Computed values

r2SCAN gives a (100)-oriented surface of C15 Ir₂La (terminated by 2 Ir over La) a WF of 4.15 eV.

r²SCAN+rVV10 gives the (101) surface of InF in P4/nmm (ending in F over In) a WF of 3.85 eV.

r²SCAN+rVV10 gives a (20-3)-oriented surface of monoclinic TaMn₂S₆ in C2/m (terminated by S over S, TaS (out of TaS₂), MnS (out of MnS₂) and MnS₂) a WF of 5.50 eV.

r2SCAN gives a (10-11)-oriented surface of Ti₃AlN₂ MAX phase (terminated by Ti (out of AlTiN) over N, Al (out of AlTiN), Ti, Ti, TiN (out of AlTiN) and N) a WF of 3.39 eV.